Calculated properties

PBE+U run on Mg3Zn2O5 (R-3m, #166), at 8 GPa finished: directional harmonic mean hole mass ⟨1/m_h*⟩⁻¹ = 1.311 mₑ
PBE run on β-quartz silicon(IV) oxide, -2.4% biaxial strain in the (0001) plane, other dimensions held (remark: doubtful) finished: directional harmonic mean hole mass ⟨1/m_h*⟩⁻¹ = 2.256 mₑ
AM05 run on InGaSTe (Pm), +0.8% biaxial strain in the (001) plane finished: directional harmonic mean hole mass ⟨1/m_h*⟩⁻¹ = 1.454 mₑ
PBE+D3(BJ) run on HgZnS2 (P63mc, #186), +0.75% uniaxial strain along [1-100] finished: directional harmonic mean hole mass ⟨1/m_h*⟩⁻¹ = 0.230 mₑ, strain energy per atom = 0.176 meV atom⁻¹, uniaxial normal stress (compression negative) = 0.328 GPa
PBE+D3(BJ) run on gallium monosulfide (GaS) (P63mc, #186), on the lattice of GaSe finished: directional harmonic mean hole mass ⟨1/m_h*⟩⁻¹ = 0.529 mₑ
AM05 run on ZnGa6SiN8 (P-42m, #111), +1.2% shear strain between [110] and [001] (remark: doubtful) finished: directional harmonic mean hole mass ⟨1/m_h*⟩⁻¹ = 0.503 mₑ
PBEsol run on Mg5Zn2O7 (C2/m) finished: directional harmonic mean hole mass ⟨1/m_h*⟩⁻¹ = 2.149 mₑ, G_Hill = 105.5 GPa, E_Hill = 261.0 GPa, Hill-averaged Poisson ratio = 0.237, polycrystalline longitudinal sound velocity = 8.181 km s⁻¹
PBE run on nickel orthotitanate (Ni2TiO4) (Fd-3m, #227) finished: directional harmonic mean hole mass ⟨1/m_h*⟩⁻¹ = 1.751 mₑ, highest spin moment of any atom = 1.517 μ_B
PBE run on SrSc2B2O7 (R32, #155), on the lattice of BaSc2B2O7 (remark: doubtful) finished: directional harmonic mean hole mass ⟨1/m_h*⟩⁻¹ = 5.634 mₑ
TPSS run on Ba2TiPbO6 (Amm2), +1.5% biaxial strain in the (001) plane finished: directional harmonic mean hole mass ⟨1/m_h*⟩⁻¹ = 1.262 mₑ
revTPSS run on BaAl2HfO6 (P4/mmm), at 20 GPa (remark: doubtful) finished: directional harmonic mean hole mass ⟨1/m_h*⟩⁻¹ = 1.667 mₑ
GLLB-SC run on hafnium zirconate (HfZrO4) (Pmmn, #59), -2% biaxial strain in the (001) plane finished: directional harmonic mean hole mass ⟨1/m_h*⟩⁻¹ = 1.316 mₑ
PBE run on Ca2SbTaO6 (I4/m, #87), at 6 GPa finished: directional harmonic mean hole mass ⟨1/m_h*⟩⁻¹ = 0.370 mₑ
PBEsol run on Sr2HfSnO6 (I4/m, #87) (remark: doubtful) finished: directional harmonic mean hole mass ⟨1/m_h*⟩⁻¹ = 2.157 mₑ
PBEsol run on LaYAl2O6 (P4/mmm, #123) (remark: doubtful) finished: directional harmonic mean hole mass ⟨1/m_h*⟩⁻¹ = 0.771 mₑ
PBE run on beta-trigermanium tetranitride, +2% biaxial strain in the (0001) plane, other dimensions held (remark: doubtful) finished: directional harmonic mean hole mass ⟨1/m_h*⟩⁻¹ = 3.584 mₑ, strain energy per atom = 12.95 meV atom⁻¹
r2SCAN run on LuYO3 (P3m1, #156) finished: directional harmonic mean hole mass ⟨1/m_h*⟩⁻¹ = 0.991 mₑ
r2SCAN run on TlO4I (F-43m, #216) (remark: doubtful) finished: directional harmonic mean hole mass ⟨1/m_h*⟩⁻¹ = 2.435 mₑ
PBEsol run on YAl5N6 (P2/m, #10) finished: directional harmonic mean hole mass ⟨1/m_h*⟩⁻¹ = 0.515 mₑ
LDA run on ScGaN2 (P3m1) finished: directional harmonic mean hole mass ⟨1/m_h*⟩⁻¹ = 0.701 mₑ
PBE+D3 run on tripotassium phosphide (K3P) (P63/mmc, #194), +5.4% shear strain between [1-100] and [0001] (remark: doubtful: the gap is so narrow that the bands may be inverted) finished: directional harmonic mean hole mass ⟨1/m_h*⟩⁻¹ = 1.625 mₑ
PBEsol run on cubic caesium tin chloride finished: directional harmonic mean hole mass ⟨1/m_h*⟩⁻¹ = 0.053 mₑ, G_Hill = 10.92 GPa, E_Hill = 28.75 GPa, c11 = 60.15 GPa, c12 = 9.14 GPa
PBE run on YSc3O6 (R3), +1.6% uniaxial strain along [0001] (remark: doubtful) finished: directional harmonic mean hole mass ⟨1/m_h*⟩⁻¹ = 1.994 mₑ
r2SCAN run on GaAl4P4As (R3m, #160), at 2 GPa finished: directional harmonic mean hole mass ⟨1/m_h*⟩⁻¹ = 0.351 mₑ